Simulation summary

Within PBE, the point defect Hf(i)⁰ in Zr2TiHfO8 [I-42m] (24-atom supercell, referenced to the pure elements) is found to have a formation energy of 2.9 eV.

Within r2SCAN+D3(BJ), a neutral S-on-Se antisite (site 2 of 2) in SnSSe [P3m1] (24-atom cell, from the pure elements) (remark: doubtful: it includes the strain energy of another functional's geometry) is found to have a formation energy of -0.2 eV.

Within PET-OMat-S+D3(BJ) (machine-learned potential), the point defect V(Bi)⁰ (site 1 of 2) in Bi2Sb2SeTe5 [Cm] (30-atom supercell, referenced to the pure elements) is found to have a formation energy of 2.0 eV.

The point defect V(Sn)⁰ in a sheet of PtSnSe4 (-2% equibiaxial in-plane strain on a 36-atom cell, with the pure elements as reservoirs) was studied in PBEsol, where its formation energy equals 4.1 eV.

The point defect V(Sc)⁰ in half-Heusler NiScSb (24-atom supercell, referenced to the pure elements) was studied in LDA (remark: doubtful: it includes the strain energy of another functional's geometry), where its formation energy equals 4.4 eV.

Within AM05, the point defect Sb(P)⁰ in Al4PSbAs2 [I-4] (32-atom supercell, referenced to the pure elements) (remark: doubtful: it includes the strain energy of another functional's geometry) is found to have a formation energy of 1.1 eV.

Within PBEsol, the point defect V(Hf)⁰ in C15 Mo2Hf (Mo-rich limit, 24-atom supercell) is found to have a formation energy of 5.3 eV.

Within PBEsol, the point defect V(In)⁰ in GaInCu2Te4 [I-4] (32-atom supercell, referenced to the pure elements) is found to have a formation energy of 1.8 eV.

The point defect V(N)⁰ (site 4 of 6) in AlGaN2 [Cm] (36-atom supercell, referenced to the pure elements) was studied in PET-OMat-S (machine-learned potential), where its formation energy equals 4.6 eV.

A neutral vanadium-on-Mo antisite in MoVB4 [Pmmm] (24-atom supercell, referenced to the pure elements) was studied in PW91 (remark: doubtful: it includes the strain energy of another functional's geometry), where its formation energy equals -1.5 eV.

Within PBEsol, the point defect H(i)⁰ in Se [P3121] (biaxially strained by -1% in the (0001) plane, supercell of 27 atoms, pure-element chemical potentials) (remark: doubtful) is found to have a formation energy of 0.7 eV.

Within PET-OMAD-S (machine-learned potential), the point defect Li(Si)⁰ (next to 3 Li and 4 Si) in ZnLi2Si3 [Cm] (24-atom supercell, referenced to the pure elements) is found to have a formation energy of 0.3 eV.

Within PBE+D3(BJ), the point defect V(Se)⁰ (site 1 of 4) in TaSSe [P3m1] (36-atom supercell, referenced to the pure elements) is found to have a formation energy of 2.9 eV.

The point defect V(P)⁰ (site 3 of 5) in Al2In3P5 [Cm] (30-atom supercell, referenced to the pure elements) was studied in PBE, where its formation energy equals 4.2 eV.

Within BLYP, the point defect V(O)⁰ (site 2 of 2) in NbTaLi2O6 [R3] (40-atom supercell, referenced to the pure elements) (remark: doubtful: it includes the strain energy of another functional's geometry) is found to have a formation energy of 6.2 eV.

A neutral Zn vacancy (site 1 of 2) in MgZn2O3 [Cmc21] (24-atom cell, from the pure elements) was studied in SevenNet-0 (machine-learned potential), where its formation energy equals 5.6 eV.